First-principles data

monoclinic HfO2 [P21/c], S on O's site next to interstitial H, charge -1, at a 3-fold site of O, C1 symmetry / PBEsol at r²SCAN's lattice / d_min(H–Hf) at the defect: 1.924 Å
HZO [Pc, monoclinic], F_O-Hᵢ associate, polar orthorhombic phase, Hf and Zr in alternate (001) planes, charge 0, at a 3-fold site of O, C1 symmetry / RPBE at r²SCAN's lattice / H–Hf bond length at the defect (96-site supercell, single k-point): 1.966 Å / F–H bond length at the defect (96-site supercell, single k-point): 2.039 Å